{"formula": "bare Al(111)", "case": "N atom (bonded to 2 C and Zr) of intact adsorbed ZrCp(NMe2)3, coverage 0.91 per nm²", "xc": "r²SCAN on r²SCAN+rVV10 geometries", "remark": "partly dissociated, with a bond stretched by over 18%", "ground-state partial charge on N from Bader analysis [e]": -1.24}
{"formula": "normal spinel MgAl2O4", "case": "Li_Al, growth conditions chosen to minimise the dopant's formation energy, chemical potentials of -2.9 eV (Li) and -6.77 eV (Al) referenced to the elements", "xc": "r²SCAN with HSE06 band edges + a polaron self-interaction correction", "remark": "not checked against measurements", "ΔEf(q = -1) with the Fermi energy at the VBM [eV]": 5.10}
{"formula": "cubic ZnS", "case": "Co_i, chemical potentials referenced to the elemental phases", "xc": "rev-vdW-DF2 with HSE06 band edges", "remark": "a lower state may be missing; not checked against measurements", "ΔHf (EF = E_VBM + Eg/2) [eV]": 2.58, "energetically most favorable charge state, Fermi level halfway between VBM and CBM [e]": 1}
{"formula": "an As dangling bond (backed by two Ga and one In) with O in place of the As near the interface of Al2O3 on In0.5Ga0.5As(110)", "case": "1.0 Å into the In0.5Ga0.5As from interface 2, the lower (110) face of In0.5Ga0.5As against Al2O3", "xc": "HISS", "remark": "one site in one model; one charge is only metastable; the defect moves or rebonds away from this site; the same calculation in HSE06 missed its lab check", "trap energy ET − EV for the -1/-2 transition, with respect to the In0.5Ga0.5As valence band [eV]": -0.19}
{"formula": "free-standing (101) slab of tetragonal (P42/nmc) Hf0.5Zr0.5O2 with 6 cation layers", "case": "indexed on a 3.6 × 3.6 × 5.2 Å cell, Hf and Zr in alternate planes, bare, doped with 1 N for O and 1 F for O per 45 Å² cell, dopants in the outermost cation layer", "xc": "PBEsol on r²SCAN+rVV10 geometries", "remark": "the same calculation in r2SCAN+rVV10 missed its lab check; the doped film is only metastable; the doped film is only metastable with the dopants in the middle", "E_seg relative to the film center (negative favors segregation) [eV per N]": -0.873}
{"formula": "ZnInGaO4", "sg": "R3m", "case": "B_O, ordered supercell, O site with 3 Ga + 1 Zn neighbours, charge state +3, B relaxed off-site (interstitial–vacancy-like), free-carrier scattering excluded, 1×10²⁰ defects cm⁻³", "xc": "r²SCAN + T-matrix and Boltzmann transport", "remark": "this method missed its lab check on dopants that give free carriers; the defect's scattering is probably a little low; the real, disordered material conducts heat much less well; its structure depends on the supercell's size", "mean phonon-defect scattering rate at 0.5 THz (force-constant perturbation only) [ns⁻¹]": 0.17, "mean phonon-defect scattering rate at 1 THz (force-constant perturbation only) [ns⁻¹]": 3.1, "mean phonon-defect scattering rate at 1.5 THz (force-constant perturbation only) [ns⁻¹]": 21, "mean phonon-defect scattering rate at 2 THz (force-constant perturbation only) [ns⁻¹]": 83, "mean phonon-defect scattering rate at 3 THz (force-constant perturbation only) [ns⁻¹]": 140, "mean phonon-defect scattering rate at 4 THz (force-constant perturbation only) [ns⁻¹]": 160}
{"formula": "MoS2", "case": "primary S recoil, 2H polytype, bonded to 3 Mo, 150-atom cell at 0 K, r2SCAN+rVV10 lattice, recoil about 3° off [0001] and 47° from a bonded neighbour, impact parameter 0.2 Å to the S atom 3.1 Å ahead, single trajectory at 32.6 eV recoil energy", "xc": "r²SCAN molecular dynamics", "recoil atom displacement after 38.99 fs [Å]": 2.44, "recoil atom displacement after 60.19 fs [Å]": 2.97, "recoil atom displacement after 87.48 fs [Å]": 3.13, "recoil atom displacement after 133.55 fs [Å]": 2.43, "recoil atom displacement after 198.4 fs [Å]": 3.95, "recoil atom displacement after 295.28 fs [Å]": 3.22}
{"formula": "gaseous NbO(OH)", "case": "name: hydroxooxoniobium", "xc": "binary-encounter-Bethe (BEB) theory on G0W0 levels//ωB97X-D3(BJ)", "remark": "not checked against measurements", "Maxwellian EII rate coefficient at kT_e = 2 eV [m³/s]": 6.7e-16, "Maxwellian EII rate coefficient at kT_e = 3 eV [m³/s]": 3.7e-15, "Maxwellian EII rate coefficient at kT_e = 5 eV [m³/s]": 1.8e-14, "Maxwellian EII rate coefficient at kT_e = 10 eV [m³/s]": 7.5e-14}